crystal  space group  functional  result  lab value
ZrTaAg  P4/nmm, No. 129  HSE  density of states N(E) averaged over approximately EF ± 0.4 eV 0.712 states/eV per atom  -
Sc2O3  C2/m, No. 12  GGA-PBEsol  static εr 20.2  Sc2O3 (phase not stated): static permittivity 14 (single crystal, 298 K, 50 Hz to 50 kHz)